Formula; Symmetry; System; Theory; Remark; Result
Sc5Co4Sn intermetallic; P4/mmm; -; PBEsol+DMFT; -; "largest lasting magnetic moment of any d shell in the paramagnetic regime 0.227 μ_B; maximum equal-time d-shell moment 1.422 μ_B; effective mass enhancement 1.322"
GeSi3; P-4m2; P_Si (site 3 of 4), on 1 of 24 sublattice sites; LDA; -; "calculated largest spacing between adjacent energy levels near the Fermi level 0.227 eV; calculated occupied-unoccupied gap 0.000 eV"
Nb2Pt2S4Se3Te; P1; -; LDA; doubtful: it includes the strain energy of another functional's geometry; formation energy referenced to the Cm phases of NbPtS2Se2 and NbPtS2Te2 -7.451 meV per atom
NbPd6Cu intermetallic; P4/mmm; Pd_Cu^0, 32-atom simulation cell, with respect to the elemental phases; r²SCAN; -; E_f 0.19 eV
C2GeTi4Zn; P-6m2; (11-20) slab, slab thickness = 7.6 Å; GAM; -; calculated bandgap 0.00 eV
Fe5Pt4Ni4; P-1; Co substituting for Fe (next to 4 Fe, 3 Ni and 5 Pt), 1 in 10; GGA-PBEsol; -; "cell parameter a 3.635 Å; b 6.892 Å; c-axis length 6.888 Å; average of the 12 shortest interatomic distances from the doping site 2.592 Å; change in average atomic volume -0.397 %"
TiPt7 intermetallic; I4/mmm; (100) slab, slab thickness = 7.8 Å; LDA; -; electron work function 5.47 eV
cesium scandium cadmium bromide (CsScCdBr6); P312; (11-20) slab, slab thickness = 7.0 Å; r²SCAN; -; ionization potential 7.32 eV
NiAg2Cu5 intermetallic; Cm; -; EAM (force field); -; average volume per atom 13.4 Å³ per atom
barium strontium nickel hydride (BaSr3Ni2H8); Amm2; -; r²SCAN; doubtful: the gap is so narrow that the bands may be inverted; hole eff. mass (directional harmonic avg.) 0.542 mₑ
Ga4Al3P3As4; Cm; -; HSE06; -; "calculated largest spacing between adjacent energy levels near the Fermi level 2.051 eV; calculated occupied-unoccupied gap 2.051 eV"
wurtzite-stannite Cu2GeHgS4; -; Ga_Hg, on 1 of 4 sublattice sites; r²SCAN; -; "cell parameter a 7.774 Å; b 6.502 Å; c-axis length 6.256 Å; average of the 4 shortest interatomic distances from the doping site 2.345 Å; change in average atomic volume -0.674 %"
Ni2CuSn4 intermetallic; R-3m; (10-11) slab, slab thickness = 3.6 Å; r²SCAN; -; electronic density of states near the Fermi level (within about 0.2 eV) 0.655 states/eV per atom
SrMgLaIn intermetallic; F-43m; -; r²SCAN; -; electronic density of states near the Fermi level (within about 0.4 eV) 0.635 states/eV per atom
Cd4S3Se; C2/m; -; r²SCAN; -; formation energy per atom -0.72 eV per atom
Bi2Si3O9; P63/m; Rh substituting for Bi, 1 in 4; GGA-PBEsol; -; ΔE_sub 4.00 eV
mercury zinc telluride (Hg2Zn5Te7); I-4m2; Bi_Zn (site 1 of 3), on 1 of 10 sublattice sites; r²SCAN; -; "calculated largest spacing between adjacent energy levels near the Fermi level 0.680 eV; calculated occupied-unoccupied gap 0.000 eV"
lanthanum yttrium nickel oxide (LaYNi2O5); Pm; -; r²SCAN; -; conduction-band effective mass 2.21 mₑ
Ti3IrRhIn3 intermetallic; P-6; -; r²SCAN; -; "cell parameter a 7.317 Å; c-axis length 3.040 Å"
zirconium oxide (Zr2O); Pnnm; (110) slab, slab thickness = 11.4 Å; HSE06; -; electronic density of states near the Fermi level (within about 0.2 eV) 0.501 states/eV per atom
barium selenide (BaSe3); Pc; Bi_Se (site 3 of 3), on 1 of 24 sublattice sites; GGA-PBEsol; -; "average distance from the dopant atom to the nearest neighboring atom 2.650 Å; change in average atomic volume -1.034 %"
ThIrBi; F-43m; (110) surface, 7.2 Å film; r²SCAN; -; surface formation energy 1.08 J m⁻²
CaGe2O8Pb3; C2; -; GGA-PBEsol; -; average volume per atom 15.1 Å³ per atom
cadmium mercury zinc telluride (CdHg2ZnTe4); P-4m2; -; r²SCAN; -; "cell parameter a 4.555 Å; c-axis length 12.95 Å"
Ba3Ga2Ge2; Immm; Pb substituting for Ga, 1 in 10; r²SCAN; -; electronic density of states near the Fermi level (within about 0.4 eV) 0.373 states/eV per atom
AcBa2I2LaO4; Amm2; -; optPBE-vdW; -; conduction-band effective mass 0.41 mₑ
scandium palladium arsenide (ScPd4As2); P42/mnm; (001) slab, slab thickness = 6.0 Å; HSE06; -; electron work function 4.38 eV
Cu2GeTe3; Imm2; (010) slab, slab thickness = 12.6 Å; GAM; -; calculated bandgap 0.00 eV
AsGa4InP4; Cm; -; PET-MAD-S 1.6 (machine-learned potential); -; average volume per atom 21.7 Å³ per atom
Ga2Se2Te; Cc; Te_Ga^0 (next to 3 Se and 1 Te), calculated in a cell of 40 atoms; HSE06; -; "calculated occupied-unoccupied gap 0.826 eV; total spin moment per cell 1 μ_B; maximum atom-resolved spin moment 0.274 μ_B"
Fe3Al intermetallic; -; (10-10) thin film, ~9 Å thick ({10-10} of the parent hexagonal lattice), outermost Fe replaced by Ni; GGA-PBEsol; -; "average nearest-neighbour interatomic distance 2.453 Å; geometric thickness (center to center of the outermost atoms) 7.458 Å; shortest interatomic distance between a substituted site and the remainder of the film 2.397 Å"
Mg4Pt2PdAu intermetallic; R-3m; V_Au^0, 32-atom simulation cell, with respect to the elemental phases; TM; doubtful: it includes the strain energy of another functional's geometry; E_f 1.09 eV